Computed values

RPBE-D3//r2SCAN+rVV10 run on InMe3 adsorbed on amorphous SiO2 with 4.1 Si-CH3 per nm², coverage 0.69 per nm², intact (remark: not checked against measurements; one small patch, and a learned potential made the glass; at best metastable, as a reacted form is lower in r2SCAN+rVV10) finished: adsorption energy E_ads (negative = exothermic) = -0.60 eV
RPBE-D3//r2SCAN+rVV10 run on atomic F adsorbed on GaN(0001), with three F for every four top Ga atoms, θ = 0.95 nm⁻² (remark: not checked against measurements; a self-trapped state could be lower; the gap nearly closes, so it's sensitive to the cell and method; the slab has an unscreened polarization field; a bond of the surface opens) finished: adsorption energy E_ads (negative = exothermic) = -2.52 eV, adsorption energy using one-half the total energy of free F2 as the zero = -1.54 eV
ωB97M-V//r2SCAN+rVV10 run on H2O2 adsorbed on hydroxylated α-Al2O3(0001), with 15.3 bridging OH per nm², coverage 0.73 per nm², intact (remark: not checked against measurements) finished: adsorption energy E_ads (negative = exothermic) = -0.73 eV
RPA@PBEsol//r2SCAN+rVV10 run on Hf(NMe2)4 adsorbed on hydroxylated monoclinic HfO2(001), with 7.6 bridging OH per nm², 0.95 intact molecules per nm² (remark: not checked against measurements; at best metastable, as a reacted form is lower in r2SCAN+rVV10) finished: adsorption energy E_ads (negative = exothermic) = -2.12 eV
rev-vdW-DF2 run on CH4 adsorbed on N-terminated ε-TaN(10-11) (remark: this method missed its lab check) finished: E_ads (negative if bound) = -0.44 eV
rev-vdW-DF2 run on HfI4 over Mo(110) half covered by a (2×1) O adlayer in threefold hollows, 0.89 intact molecules per nm² (remark: not checked against measurements) finished: adsorption energy E_ads (negative = exothermic) = -3.45 eV
optB88-vdW//rev-vdW-DF2 run on adsorbed SiI3CH2CHCH2 on Ni/Si-terminated NiSi(111) (remark: the same calculation in rev-vdW-DF2 missed its lab check) finished: E_ads (negative if bound) = -2.00 eV, E_form using CH4, SiH4, HI and H2 gases as references = -1.29 eV
RPA+rSE@PBEsol//r2SCAN+rVV10 run on H2S adsorbed at the bare (110) facet of GaAs, 0.74 intact molecules per nm² (remark: this method missed its lab check) finished: adsorption energy E_ads (negative = exothermic) = -0.75 eV
rev-vdW-DF2 run on acetylacetone (enol) adsorbed on bare TiN(100), coverage 0.86 per nm², intact (remark: the same calculation in r2SCAN+rVV10 missed its lab check) finished: adsorption energy E_ads (negative = exothermic) = -1.70 eV
rev-vdW-DF2//r2SCAN+rVV10 run on NO adsorbed at the bare (10-10) facet of AlN, 1.08 intact molecules per nm² (remark: not checked against measurements) finished: adsorption energy E_ads (negative = exothermic) = -1.46 eV
RPBE//rev-vdW-DF2 run on Ru(Me-amd)2(CO)2 adsorbed on Ru(0001), Me-amd: N,N'-dimethylacetamidinate (remark: the same calculation in rev-vdW-DF2 missed its lab check) finished: E_ads (negative if bound) = -0.17 eV, formation energy E_f with respect to solid ruthenium and gaseous CH4, NH3, H2O and H2 = 15.07 eV
r2SCAN+rVV10//rev-vdW-DF2 run on atomic Br adsorbed on Al/Sc-terminated Al3Sc(111) precovered with 13.8 Al per nm², A = 1.16 nm² (remark: the same calculation in rev-vdW-DF2 missed its lab check on clean surfaces) finished: E_ads (negative if bound) = -3.25 eV, weakening of adsorption relative to the clean surface (positive if weaker) = 0.38 eV
HSE06-D3//r2SCAN+rVV10 run on H2Se on Si0.5Ge0.5(100)-(2×1):H, one H on every dimer atom, 0.82 intact molecules per nm² (remark: not checked against measurements; one random arrangement of the alloy) finished: adsorption energy E_ads (negative = exothermic) = -0.34 eV
RPBE//rev-vdW-DF2 run on atomic Cl adsorbed on Co/Si-terminated CoSi(100) precovered with 8.5 Cl per nm², A = 1.17 nm² (remark: the same calculation in rev-vdW-DF2 missed its lab check on clean surfaces; the surface itself rearranges; the layer rearranges into a higher form than its reference, and a lower one may exist) finished: E_ads (negative if bound) = -1.20 eV, weakening of adsorption relative to the clean surface (positive if weaker) = 1.81 eV
ωB97M-V//r2SCAN+rVV10 run on O2 adsorbed on bare rutile TiO2(110), coverage 0.87 per nm², intact (remark: not checked against measurements; depends on the slab's thickness) finished: adsorption energy E_ads (negative = exothermic) = -0.26 eV
rev-vdW-DF2//r2SCAN+rVV10 run on AlMe2(OiPr) adsorbed on bare Ge(100), with buckled dimers (p(2×2)), 0.78 intact molecules per nm² (remark: the same calculation in r2SCAN+rVV10 missed its lab check; counts from the monomer, though the vapour can be largely dimers) finished: adsorption energy E_ads (negative = exothermic) = -1.65 eV